Simulation summary

Crystal, Space group, System, Method, Remark, Result
elementary step MoO2Cl2* → MoOCl2* + O* on tetragonal MoSi2(112) (Si termination) with CH3 pre-adsorbed at 6.5 per nm², -, 1.24 nm² cell, harmonic transition-state theory on optB88-vdW//rev-vdW-DF2, "the same calculation in rev-vdW-DF2 missed its lab check on clean surfaces' barriers; the surface itself rearranges; the layer rearranges into a higher form than its reference, and a lower one may exist; it may split as it lands; the layer has a lower arrangement that the search missed; may include a further rebuilding of the surface; may be too fast, as any rise to the separated fragments isn't counted", log10 of the forward rate constant in s⁻¹ (200 °C) 7.1; log10 of the forward rate constant in s⁻¹ (300 °C) 8.2; log10 of the forward rate constant in s⁻¹ (400 °C) 8.9
wurtzite AlN doped with 8.33% Y on the cation sites, -, "(0001) film at +1% biaxial strain, one quasi-random Al44Y4N48 cell, uniform polarization reversal through the layered hexagonal structure", DFT-PBEsol, -, spontaneous polarization (half the charge switched along c) 120.5 μC/cm²
low quartz (silicon dioxide), -, "Sn(Si)–Ge(Si) center, net spin 1 μB at charge -1 and 0 μB at charge -2", DD-r2SCAN + one-dimensional multiphonon theory with HSE06 coupling, "the same atoms are lower as another defect; the repulsion is overstated; such values missed their lab check badly, and real capture can be far faster", direct multiphonon capture cross-section at 300 K (electron capture at charge -1) 8.6e-19 cm²
8-formula-unit perovskite BaTiO3 cell containing 1 Mg and 2 Nb in place of Ti atoms, -, "lowest arrangement found, stress-free, space group Cm, pseudocubic axes a ≤ b ≤ c", DFT-PBEsol, not checked against measurements; includes local shifts around the defects, mean polar displacement of Ti along a 0.065 Å; mean polar displacement of Ti along b 0.108 Å; mean polar displacement of Ti along c 0.108 Å
IGZO (ZnInGaO4), R3m, "Be(Zn), ordered model, neutral, averaged over directions", HSE06 (partly with r2SCAN force constants) + T-matrix and Boltzmann transport, "the same calculation in r2SCAN missed its lab check; the real, disordered material conducts heat much less well", threshold defect concentration (lowering the lattice thermal conductivity at 300 K by 10%) 1e+20 cm⁻³
SiHCH3* → SiCH3* + H* on the Si/Ti-terminated C54-TiSi2(131) surface (lattice parameters a < b < c), -, -, optB88-vdW//rev-vdW-DF2, the same calculation in rev-vdW-DF2 missed its lab check, activation barrier from the adsorbed reactant 0.36 eV
corundum (aluminium oxide), -, "Cl(O)–Cl(O) center, in its lowest form at each charge", DFT-HSE06, not checked against measurements, lowest principal value of the elastic dipole (positive if it expands the crystal) (charge 0) 39.0 eV; middle principal value of the elastic dipole (positive if it expands the crystal) (charge 0) 56.7 eV; highest principal value of the elastic dipole (positive if it expands the crystal) (charge 0) 58.9 eV
"Al2O3-covered, indium-terminated InP(001)", -, In atom (bonded to 2 O at 2.09 to 2.25 Å and 2 P at 2.52 to 2.60 Å; 0.0 Å from the defect's centre; 0.6 Å into the InP from the interface) at an In dangling bond (backed by two P and one O) (charge +1; 0.6 Å into the InP from the interface) in a stack, HSE06 ΔSCF, atoms' shifts narrowly missed their lab check; one small model of the interface; the defect has rebonded away from its first site, core-level In 3d binding-energy shift (relative to the mean line inside the InP without the defect) 0.70 eV